Computed values

With r2SCAN+rVV10, we obtain for ZnHgTe₂ in I-42d, #122 (temperature: 300) a maximum directional lattice thermal conductivity at 300 K from the Boltzmann transport equation with r2SCAN of 1.13 W m-1 K-1, a κL (avg., isotopically pure, 300 K, r2SCAN-BTE) of 1.08 W m-1 K-1, a r2SCAN BTE 4ph share of heat-carrying phonon scattering at T = 300 K of 30.6 %, a phonon mean free path at 50% cumulative lattice thermal conductivity at 300 K (BTE, r2SCAN) of 40.8 nm, an aa component of the lattice thermal conductivity tensor at 300 K (BTE with r2SCAN force constants) of 1.04 W m-1 K-1 and a b-axis lattice thermal conductivity at 300 K from the Boltzmann transport equation with r2SCAN of 1.04 W m-1 K-1.

Calculations on double perovskite MoZnBa₂O₆ (temperature: 300) with r2SCAN+U yield a lattice thermal conductivity along the c axis at 300 K (BTE, r2SCAN+U) of 4.29 W m-1 K-1.

Calculations on In₂ZnTeS₃ in P2/m, #10 with r2SCAN+rVV10 yield a magnetic moment per atom of 0.00 μB/atom.

Calculations on Ga₄Cu₄Si₇P₁₂Se₄ in P1, #1 with HSE06 yield an atomic volume of 19.4 Å^3/atom.

With r2SCAN, we obtain for FeZrPo in F-43m, #216 a formation energy per atom of -0.08 eV/atom.

With r2SCAN+rVV10, we obtain for HgMg₁₁As₈ in I4₁, #80 a bulk modulus of 54 GPa.

Calculations on InY₃Se₆ in Cmc2₁, #36 with phonons at Γ and the response to a field (r2SCAN+rVV10) yield a DC dielectric constant specified in the AMSET settings of 13.7 and an effective energy of the polar optical phonons of 27 meV.

With HSE06, we obtain for Cu₂AgNaO₄ in C2/m, #12 a theoretical Eg of 1.17 eV.